Al(CH3)3 adsorbed on Al-terminated Al3Ti(110) precovered with 8.6 CH3 per nm², 1.4 nm² cell / rev-vdW-DF2 (remark: the surface itself rearranges; the layer rearranges into a lower form than its reference; an adsorbed state may be short-lived; it may split as it lands; the layer has a lower arrangement that the search missed; the layer is metastable) / r_max(Al–C), adsorbate-internal bonds: 1.98 angstrom
monoclinic ZrO2 [P21/c], Ba on Zr's site, net spin 1 μB at charge -1 and 0 μB at charge -2 / r²SCAN (remark: one charge is never the lowest (negative U); this method missed its lab check) / (1-/2-) double acceptor level above the valence band: 0.83 eV / (1-/2-) double acceptor level below the conduction band: 3.32 eV
HfZrO4 [P-1], Sr on Hf's site, an ordered alloy, with the pure elements as reservoirs / r2SCAN with HSE06 band edges (remark: not checked against measurements) / defect formation enthalpy with the Fermi energy at midgap: 4.87 eV / thermodynamically stable charge state at E_F = E_VBM + E_g/2: -2 e
Ca/Ge co-substituted wurtzite GaN with cation-site fractions of 12.5% Ca and 12.5% Ge, stress-free, one quasi-random Ga36Ca6Ge6N48 cell, lowest unconstrained path found for polarization reversal in 48 formula units / HSE06 on r2SCAN+rVV10 geometries (remark: not checked against measurements) / switching barrier E_b: 75.9 meV per formula unit
4H-SiC [P63mc], K on Si's site, 4H polytype, quasi-cubic (k) Si site, charge +1, 2 unpaired electrons, no free-carrier scattering, 1e20 defects/cm³, averaged over directions / PBEsol (partly with r2SCAN force constants) + T-matrix and Boltzmann transport (remark: the same calculation in r2SCAN missed its lab check on dopants that give free carriers; the defect's scattering is probably a little low; leaves out scattering by the defect's spin or reorientation; from a small supercell, whose images affect the defect strongly) / lattice contribution to thermal conductivity at 300 K including boundary scattering with L_b = 20 nm: 22.1 W/mK / lattice contribution to thermal conductivity at 300 K including boundary scattering with L_b = 100 nm: 42.3 W/mK / lattice contribution to thermal conductivity at 300 K including boundary scattering with L_b = 1000 nm: 64.1 W/mK
gas-phase dissociative ionization e⁻ + MgCp(SiH3) → Mg(SiH3) + Cp⁺ + 2 e⁻ / ωB97M-V//ωB97X-D3(BJ) (remark: not checked against measurements) / thermodynamic threshold (T = 0 K): 11.99 eV
low-cristobalite SiO₂(101) (single-silanol coverage: 4.9 nm⁻²), band of the umbrella of CH3 bonded to Al (2 modes per cell) at the reacting site after the step Hf-O-H* + AlMe3 → Hf-O-AlMe2* + CH4 (earlier: HfCl4 binds at O-H and loses Cl as HCl, then H2O replaces the grafted group's Cl with OH, releasing HCl (three times)), 1.6 nm² cell / GGA-PBEsol (remark: not checked against measurements; the product may have lower forms; rough, from few k-points) / in-plane infrared intensity I_x + I_y per cell: 89 km/mol
Ti at the coincidence interface of Ir(111) with Si-terminated 3C-SiC(111), one solute atom per 0.77 nm², matched at 4:3 surface cells, rotated by 30°, SiC strained by 1.9% and 1.9% / r²SCAN (remark: this method missed its lab check; an idealized interface, with no sites tried inside the SiC; the conductor would break within itself first) / ΔW_sep per solute atom (Rice-Wang), solute on the Ir fracture surface, negative for embrittlement: -0.33 eV / ΔW_sep per unit area, solute staying with the Ir slab on separation: -0.07 J/m²
HfCp(NMe2)3 adsorbed on bare GaN(10-10), coverage 0.55 per nm², reacted: split into HfC9H17N2 (on Ga and N) and C2H6N (on Ga), 4 Hf-C and 1 Hf-N bonds opened / RPBE-D3//r2SCAN+rVV10 (remark: not checked against measurements; other products may be lower) / reaction energy for chemisorption from the gas, with reaction at the surface (negative = exothermic): -3.42 eV
gas-phase ligand-exchange reaction In(C₂H₅)₂(CH₃) + Zn(C₂H₅)₂ → In(C₂H₅)₃ + Zn(C₂H₅)(CH₃) / r2SCAN-D4 on a saddle from the learned potential OrbMol-v2 (remark: not checked against measurements; DFT didn't confirm this saddle) / electronic energy of the singlet transition state relative to the separated reactants: -36.5 kJ/mol
reaction Ni(CH2CHCH2)(Cp)* → Ni(CH2CHCH)(Cp)* + H* on Ni/Si-terminated NiSi(111) precovered with 4.3 I per nm², 1.16 nm² cell / optB88-vdW//rev-vdW-DF2 (remark: the same calculation in rev-vdW-DF2 missed its lab check on clean surfaces' barriers; the layer rearranges into a higher form than its reference, and a lower one may exist) / activation barrier relative to the adsorbed reactant: 1.07 eV
amorphous In-Ga oxide (In:Ga = 1:5), O atom (bonded to 1 In and 2 Ga; 2.87 Å from the defect) at an O vacancy (charge 0; the missing O was bonded to 3 Ga; nearest metals Ga at 1.5 Å, Ga at 1.6 Å, Ga at 2.3 Å, In at 3.5 Å and Ga at 3.7 Å) / HSE06 on r2SCAN geometries (remark: such values missed their lab check; a learned potential made the glass) / C_Q(¹⁷O): 5.55 MHz
reaction AlH(EtCp)* → Al(EtCp)* + H* on Al/Ru-terminated RuAl(110) / RPBE//rev-vdW-DF2 (remark: this method puts whole depositions too far uphill; an adsorbate's ring lies on the surface, and has nearly left its metal) / energy of reaction with all species adsorbed separately: -0.73 eV
Co_4 on TiN(111) where O fully occupies the sites of the next N layer and one O in three carries H / r2SCAN+rVV10 (remark: an idealized termination; this method missed its lab check; reactions weren't searched for, so a lower one may exist) / energy of a surface-bond-breaking form relative to the ground-state intact form: -2.55 eV
beta-silicon nitride, Ti–vacancy complex (Ti_Si–V_N), on the N site with 3 Si neighbours at a mean 1.73 Å, net spin 0 μB at charge -1 and 1 μB at charge -2, in a metastable form at charge -2 / r2SCAN + one-dimensional multiphonon theory with HSE06 coupling (remark: other routes probably dominate; depends on where the coupling is taken; such values missed their lab check badly, and real capture can be far faster) / direct nonradiative multiphonon electron capture cross section at T = 300 K, initial charge state -1: 2.7e-22 cm²
[Fe(C₃H₄N₂)₂(H₂O)₄]2+ in water, octahedral, quintet, ligand bound by 2 ring N, protonated at ring N ×2; ligand, in any protonation state: pyrazole / B3LYP-D4/C-PCM with no outer waters / d(O–H) of the most positively charged hydrogen: 0.971 angstrom / zero-point energy: 640.8 kJ/mol / ligancy of Fe: 6